With r2SCAN+rVV10, we obtain for orthorhombic LiNaGeBr4 (space group Imma, #74) a theoretical least direct gap of 3.22 eV.

With r2SCAN+rVV10, we obtain for Li2CeSnCl8 (space group P-1) a mean Bader basin volume (Li) of 3.7 Å³, a mean Bader basin volume (Ce) of 17.9 Å³, a mean Bader basin volume (Sn) of 21.5 Å³ and a mean Bader basin volume (Cl) of 33.9 Å³.

With r²SCAN, we obtain for orthorhombic Al2Y2Ge (space group Cmcm, #63) an electrons per atom (filled shells, Y 4d) of 2.1, a band centre from the Fermi level (filled shells, Y 4d) of -1.92 eV, an electrons per atom (filled shells, Al 3p) of 2.3, a band centre from the Fermi level (filled shells, Al 3p) of -2.82 eV, an electrons per atom (filled shells, Ge 4s) of 1.3 and a band centre from the Fermi level (filled shells, Ge 4s) of -8.95 eV.

With r2SCAN+rVV10, we obtain for orthorhombic Bi3Pt2Sr3 (space group Cmcm, #63) a states at Fermi level with spin-orbit coupling of 0.31 per eV per atom.

Calculations on trigonal NiSbAsO6 (space group P-31c, #163) with r2SCAN+U shifted to the HSE06 gap yield a refractive index at long wavelengths of 1.95, an electronic permittivity of 3.79, a refractive index at 589 nm of 1.98, a birefringence at long wavelengths of 0.074, a birefringence at 589 nm of 0.075 and a Abbe number of 41.

With r²SCAN, we obtain for Sr3CaMn2O5S2 (space group I-4m2) an electron mass (in the ab plane) of 0.60 m_e.

With r²SCAN, we obtain for tetragonal Ga5RhZr (space group P4/mmm, #123) a volume of 17 Å³ per atom.

With r2SCAN+rVV10 shifted to the HSE06 gap, we obtain for C7H5FO3 (space group P21/c) a refractive index at 589 nm (at 35° from c) of 1.69, a refractive index at 589 nm (along b) of 1.82 and a refractive index at 589 nm (at 47° from a) of 2.01.

With r2SCAN+rVV10, we obtain for monoclinic RhCoTe4 (space group P2/m, #10) a unscreened plasma energy of free electrons of 4.44 eV, a least unscreened plasma energy over polarisations of 3.38 eV, a lowest plasmon of 18.96 eV, a sunlight absorbed by an opaque piece of 43 %, a daylight through a 10 nm film of 22 % and a width of hyperbolic range of 0.00 eV.

With r²SCAN, we obtain for tetragonal Al3PdNi2 (space group P4/mmm, #123) an elastic constant (C11) of 232 GPa, an elastic constant (C12) of 141 GPa, an elastic constant (C13) of 153 GPa, an elastic constant (C33) of 219 GPa, an elastic constant (C44) of 115 GPa and an elastic constant (C66) of 113 GPa.

Calculations on monoclinic VMnCa2O7 (space group Cm, #8) with r2SCAN+U yield a formation energy of -2.5 eV per atom.

Calculations on cubic CuPtPdSb (space group F-43m, #216) with r²SCAN yield an electrons per atom (filled shells, Pd 4d) of 9.4, a band centre from the Fermi level (filled shells, Pd 4d) of -3.27 eV, an electrons per atom (filled shells, Pt 5d) of 9.2, a band centre from the Fermi level (filled shells, Pt 5d) of -3.57 eV, an electrons per atom (filled shells, Cu 3d) of 9.8 and a band centre from the Fermi level (filled shells, Cu 3d) of -2.51 eV.

Calculations on orthorhombic C5H5CuN4 (space group Pca21, #29) with r2SCAN with spin–orbit coupling yield a valence spin splitting of 3 meV and a conduction spin splitting of 0.00 meV.

Calculations on rhombohedral NdTlTe2 (space group R-3m, #166) with r2SCAN+rVV10 yield a bulk over shear modulus of 1.67, a longitudinal sound speed of 2.96 km/s, a transverse sound speed of 1.71 km/s, a mean sound speed of 1.90 km/s, a Debye temperature of 172 K and a minimum lattice thermal conductivity of 0.33 W/(m K).

Calculations on C12H2F8N2 (space group P21/c) with r2SCAN+rVV10 yield an energy above hull of 382 meV/atom, a cohesive energy of 5.29 eV/atom and a density of 2.08 g/cm³.

Calculations on monoclinic Ca2AtCl3 (space group C2/m, #12) with r2SCAN+rVV10 yield a mean Bader charge (Ca) of 1.57 e, a mean Bader charge (At) of -0.70 e and a mean Bader charge (Cl) of -0.82 e.

Calculations on Ba2Au3In6 (space group P-62m) with r²SCAN yield an electrons per atom (filled shells, Ba 5p) of 6.0, a band centre from the Fermi level (filled shells, Ba 5p) of -13.76 eV, an electrons per atom (filled shells, Au 5d) of 9.7, a band centre from the Fermi level (filled shells, Au 5d) of -4.67 eV, an electrons per atom (filled shells, In 5s) of 1.3 and a band centre from the Fermi level (filled shells, In 5s) of -5.24 eV.

Calculations on monoclinic PbCaSr2Br8 (space group P2/m, #10) with r2SCAN+rVV10 yield an electron density of states mass of 2.5 m_e, an effective density of conduction states at 300 K of 9.9e+19 per cm³, a distance to the next conduction band of 0.24 eV, a hole mass of 1.1 m_e, a hole density of states mass of 1.2 m_e and an effective density of valence states at 300 K of 3.2e+19 per cm³.

With r²SCAN, we obtain for monoclinic In7Co2Mg3 (space group C2/c, #15) a net magnetic moment of 0.1 μB per atom.

With r²SCAN, we obtain for rhombohedral IrLi6O6 (space group R-3, #148) a mean spins with what they induce (Ir) of 3 μB.

With r²SCAN, we obtain for trigonal PtThAs (space group P3m1, #156) a wavelength (dip in reflectance) of 430 nm and a reflectance (dip in reflectance) of 42 %.

With r²SCAN, we obtain for rhombohedral Sn3WP6O24 (space group R3, #146) an elastic constant (C15) of -1.4 GPa.

Calculations on SrAu2P (space group I-4m2) with r²SCAN yield a formation energy of -0.7 eV per atom.

With r2SCAN+U+rVV10, we obtain for KPbCrCl6 (space group P312) a formation energy of -1.6 eV per atom.

Calculations on orthorhombic Au3K3Cs4O2 (space group Immm, #71) with r²SCAN yield a mean Bader charge (Cs) of 0.75 e, a mean Bader charge (K) of 0.80 e, a mean Bader charge (Au) of -0.82 e and a mean Bader charge (O) of -1.48 e.

With r²SCAN, we obtain for monoclinic Y4GeTeS2 (space group P2/m, #10) an elastic constant (C11) of 140 GPa, an elastic constant (C12) of 42.1 GPa, an elastic constant (C13) of 51.9 GPa, an elastic constant (C22) of 141 GPa, an elastic constant (C23) of 52.9 GPa and an elastic constant (C33) of 126 GPa.

Calculations on KSn3As3 (space group Pnma) with r2SCAN+rVV10 yield a volume of 29 Å³ per atom.

With r2SCAN+rVV10, we obtain for monoclinic PdSe6Cl2 (space group P21/c, #14) an elastic constant (C11) of 21.1 GPa, an elastic constant (C12) of 7.5 GPa, an elastic constant (C13) of 14.9 GPa, an elastic constant (C22) of 83.0 GPa, an elastic constant (C23) of 18.6 GPa and an elastic constant (C33) of 38.1 GPa.

Calculations on cubic RhTa3 (space group Pm-3n, #223) with r²SCAN yield a shear modulus of 118 GPa, a Young's modulus of 304 GPa, a Poisson ratio of 0.29, a density of 15.8 g/cm³, a hydrostatic bulk modulus of 238 GPa and a universal anisotropy index of 0.62.

Calculations on tetragonal Al7Ba2Ge (space group P-4m2, #115) with r²SCAN (remark: metallic, and in good metals electrons carry most of the heat) yield an electronic thermal conductivity by Wiedemann Franz at 300 K of 30 W/(m K), a bulk over shear modulus of 1.48, a longitudinal sound speed of 5.25 km/s, a transverse sound speed of 3.13 km/s, a mean sound speed of 3.46 km/s, a Debye temperature of 359 K and a minimum lattice thermal conductivity of 0.78 W/(m K).

With r2SCAN+rVV10, we obtain for Hg5At2 (space group C2/m) an electron mass (at 19° from a) of 0.099 m_e, an electron mass (along b) of 0.15 m_e and an electron mass (at 19° from the normal to the ab plane) of 0.25 m_e.

With r²SCAN, we obtain for trigonal Pd12La2P7 (space group P-3, #147) a permittivity at 633 nm (ε1) of -4.1 and a permittivity at 633 nm (ε2) of 14.